{"compound": "gas-phase dissociative ionization e⁻ + Hf(NMe2)3(OiPr) → Hf(NMe2)2(OiPr) + NMe2⁺ (rearranged) + 2 e⁻", "method": "ωB97M-V//ωB97X-D3(BJ)", "remark": "not checked against measurements", "thermochemical threshold energy at 0 K [eV]": 9.86}
{"compound": "gas-phase dissociative electron attachment e⁻ + Y(NH2)(NMe2)2 → Y(NMe2)2⁻ + NH2", "method": "B2GP-PLYP-D3(BJ)//ωB97X-D3(BJ)", "remark": "not checked against measurements", "thermochemical threshold energy at 0 K [eV]": 3.42}
{"compound": "the gas-phase dissociative electron attachment e⁻ + SeMe(tBu) → SeMe + tBu⁻", "method": "B2GP-PLYP-D3(BJ)//ωB97X-D3(BJ)", "remark": "not checked against measurements", "thermochemical threshold energy at 0 K [eV]": 2.58}
{"compound": "the gas-phase dissociative ionization e⁻ + TiCl3(dmae) → TiCl2(dmae)⁺ + Cl + 2 e⁻", "system": "dmae: 2-dimethylaminoethoxo", "method": "r²SCAN-D4//ωB97X-D3(BJ)", "remark": "not checked against measurements", "thermochemical threshold energy at 0 K [eV]": 10.23}
{"compound": "gas-phase ion-pair formation e⁻ + V(NtBu)Br3 → VBr3⁻ + NtBu⁺ (rearranged) + e⁻", "method": "ωB97M-V//ωB97X-D3(BJ)", "remark": "not checked against measurements; far from the other functionals; the double hybrid and the other functionals disagree", "thermochemical threshold energy at 0 K [eV]": 6.17}
{"compound": "gas-phase dissociative ionization e⁻ + Co(CO)2(NO)(thf) → Co(CO)(NO)(thf)⁺ + CO + 2 e⁻", "system": "thf: tetrahydrofuran", "method": "r²SCAN-D4//ωB97X-D3(BJ)", "remark": "not checked against measurements", "thermochemical threshold energy at 0 K [eV]": 8.32}
{"compound": "gas-phase dissociative electron attachment e⁻ + TeMe(NEt2) → Te(NEt2) + CH3⁻", "method": "CCSD(T)//ωB97X-D3(BJ)", "remark": "not checked against measurements", "thermochemical threshold energy at 0 K [eV]": 1.99}
{"compound": "gas-phase dissociative electron attachment e⁻ + LaCp2(SiH3) → LaCp2 + SiH3⁻", "method": "B2GP-PLYP-D3(BJ)//ωB97X-D3(BJ)", "remark": "not checked against measurements", "thermochemical threshold energy at 0 K [eV]": 1.39}
{"compound": "gas-phase dissociative ionization e⁻ + GaMe2(hmds) → GaMe(hmds) + CH3⁺ + 2 e⁻", "system": "hmds: bis(trimethylsilyl)amido", "method": "B2GP-PLYP-D3(BJ)//ωB97X-D3(BJ)", "remark": "not checked against measurements", "thermochemical threshold energy at 0 K [eV]": 12.95}
{"compound": "the gas-phase dissociative ionization e⁻ + InMe2Ph → InMePh⁺ + CH3 + 2 e⁻", "method": "CCSD(T)//ωB97X-D3(BJ)", "remark": "not checked against measurements", "thermochemical threshold energy at 0 K [eV]": 8.57}
{"compound": "gas-phase dissociative ionization e⁻ + Si(OMe)3(Me-amd) → Si(OMe)3⁺ + Me-amd + 2 e⁻", "system": "Me-amd: N,N'-dimethylacetamidinato", "method": "r²SCAN-D4//ωB97X-D3(BJ)", "remark": "not checked against measurements", "thermochemical threshold energy at 0 K [eV]": 10.25}
{"compound": "the gas-phase ion-pair formation e⁻ + SeCl(OSiMe3) → SeCl⁻ + OSiMe3⁺ (rearranged) + e⁻", "method": "ωB97M-V//ωB97X-D3(BJ)", "remark": "not checked against measurements", "thermochemical threshold energy at 0 K [eV]": 6.37}
{"compound": "Nb(i-C3H7)Cl₄(g) + e⁻ → NbCl₄(g) + i-C3H7⁻(g)", "method": "B2GP-PLYP-D3(BJ)//ωB97X-D3(BJ)", "remark": "not checked against measurements", "thermochemical threshold energy at 0 K [eV]": 1.92}
{"compound": "gas-phase dissociative electron attachment e⁻ + CoCp(CO)(thf) → Co(CO)(thf) + Cp⁻", "system": "thf: tetrahydrofuran", "method": "ωB97M-V//ωB97X-D3(BJ)", "remark": "not checked against measurements; a ground state's spin is unsure", "thermochemical threshold energy at 0 K [eV]": 1.27}
{"compound": "gas-phase dissociative ionization e⁻ + SnMe3(GeH3) → SnMe2(GeH3)⁺ + CH3 + 2 e⁻", "method": "CCSD(T)//ωB97X-D3(BJ)", "remark": "not checked against measurements", "thermochemical threshold energy at 0 K [eV]": 9.39}
{"compound": "gas-phase dissociative ionization e⁻ + ScCl2(NEt2) → ScCl(NEt2) + Cl⁺ + 2 e⁻", "method": "r²SCAN-D4//ωB97X-D3(BJ)", "remark": "not checked against measurements", "thermochemical threshold energy at 0 K [eV]": 18.33}